MACE-MPA-0 (machine-learned potential) run on RbK2TlBr4 (P2/m), +2.4% biaxial strain in the (001) plane finished: strain energy = 1.826 meV per atom, mean biaxial stress (tension positive) = 0.314 GPa